Re3TcC2 (rhenium technetium carbide) (Pmn21) was studied in DFT (r2SCAN), where its G equals 268 GPa and its Young's modulus of elasticity equals 660 GPa.
NiAg6Au17 intermetallic (Immm) was studied in DFT (r2SCAN), where its G equals 26 GPa and its Young's modulus of elasticity equals 73 GPa.
Gd3O4 (gadolinium oxide) (P-3m1) was studied in DFT (r2SCAN), where its G equals 38 GPa and its Young's modulus of elasticity equals 104 GPa.
PbLa2O4 (lead lanthanum oxide) (R-3m) was studied in r2SCAN+U, where its G equals 43 GPa and its Young's modulus of elasticity equals 114 GPa.
Within DFT (r2SCAN), Zr2Co3Al intermetallic (P63/mmc) is found to have a G of 52 GPa and a Young's modulus of elasticity of 138 GPa.
V10Re3Fe3Sb2 (vanadium rhenium iron antimonide) (I4/mmm) was studied in DFT (r2SCAN), where its G equals 78 GPa and its Young's modulus of elasticity equals 197 GPa.
Within DFT (r2SCAN), Li2PtSi (lithium platinum silicide) (F-43m) is found to have a G of 52 GPa and a Young's modulus of elasticity of 134 GPa.
Within DFT (PBEsol), Sc8Ag4Ga3Sn (Pm-3m) is found to have a G of 41 GPa and a Young's modulus of elasticity of 108 GPa.
Hf2Ni2SnGe (hafnium nickel tin germanide) (P-4m2) was studied in r2SCAN+rVV10, where its G equals 91 GPa and its Young's modulus of elasticity equals 227 GPa.
NaTl2CrF6 (sodium thallium chromium fluoride) (Fm-3m) was studied in r2SCAN+U, where its G equals 23 GPa and its Young's modulus of elasticity equals 60 GPa.
AlGe14Si (F-43m) was studied in DFT (r2SCAN), where its G equals 41 GPa and its Young's modulus of elasticity equals 103 GPa.
InNbMoO7 (indium niobium molybdenum oxide) (P21/m) was studied in r2SCAN+rVV10, where its G equals 52 GPa and its Young's modulus of elasticity equals 134 GPa.
Cs3Pd2 intermetallic (R-3) was studied in DFT (r2SCAN), where its G equals 3 GPa and its Young's modulus of elasticity equals 8 GPa.
CaNi3O6 (R-3) was studied in r2SCAN+U, where its G equals 62 GPa and its Young's modulus of elasticity equals 159 GPa.
Mg3B4 (magnesium boride) (Immm) was studied in DFT (r2SCAN), where its G equals 100 GPa and its Young's modulus of elasticity equals 231 GPa.
Ca4Ni11FeO16 (calcium nickel iron oxide) (P1) was studied in r2SCAN+U, where its G equals 86 GPa and its Young's modulus of elasticity equals 221 GPa.
CaMg6Cu6 intermetallic (Immm) was studied in DFT (r2SCAN), where its G equals 32 GPa and its Young's modulus of elasticity equals 83 GPa.
MgZr3N4 (magnesium zirconium nitride) (P63/mmc) was studied in DFT (r2SCAN), where its G equals 153 GPa and its Young's modulus of elasticity equals 372 GPa.
AgZnInTe3 (Cm) was studied in r2SCAN+rVV10, where its G equals 16 GPa and its Young's modulus of elasticity equals 44 GPa.
ZrN (zirconium nitride) (R-3m) was studied in DFT (r2SCAN), where its G equals 162 GPa and its Young's modulus of elasticity equals 403 GPa. Measurements on ZrN (NaCl type, Fm-3m) find a shear modulus of 159 GPa. Measurements on ZrN (fcc, Fm-3m) find a Young's modulus of 510 GPa.
Within DFT (PBEsol), ZrIrSi (zirconium iridium silicide) (Pnma) is found to have a G of 119 GPa and a Young's modulus of elasticity of 302 GPa.
Within DFT (r2SCAN), Rb3TaO4 (rubidium tantalum oxide) (Pnma) is found to have a G of 7 GPa and a Young's modulus of elasticity of 21 GPa.
Within DFT (r2SCAN), Cr6C5N (P-62m) is found to have a G of 284 GPa and a Young's modulus of elasticity of 677 GPa.
Within DFT (r2SCAN), Mg11Ga18S36 (magnesium gallium sulfide) (P1) is found to have a G of 20 GPa and a Young's modulus of elasticity of 49 GPa.
Within DFT (r2SCAN), KSc5As4Te2 (P-3m1) is found to have a G of 40 GPa and a Young's modulus of elasticity of 99 GPa.
Within DFT (r2SCAN), AgHfTi2S6 (P-31m) is found to have a G of 25 GPa and a Young's modulus of elasticity of 64 GPa.
Li3Mn2Al3O8 (lithium manganese aluminum oxide) (R-3m) was studied in r2SCAN+U, where its G equals 90 GPa and its Young's modulus of elasticity equals 227 GPa.
Re2O7 (rhenium(VII) oxide) (P21/c) was studied in DFT (r2SCAN), where its G equals 12 GPa and its Young's modulus of elasticity equals 29 GPa.
Within r2SCAN+rVV10, BaY2Hf4Se12 (barium yttrium hafnium selenide) (C2/m) is found to have a G of 21 GPa and a Young's modulus of elasticity of 53 GPa.
Within DFT (r2SCAN), Zr3Ga2 (P4/mbm) is found to have a G of 72 GPa and a Young's modulus of elasticity of 179 GPa.
Within r2SCAN+rVV10, PaOBr3 (protactinium oxytribromide) (C2/m) is found to have a G of 9 GPa and a Young's modulus of elasticity of 25 GPa.
pyrochlore Mn2In2O7 was studied in r2SCAN+U, where its G equals 110 GPa and its Young's modulus of elasticity equals 282 GPa.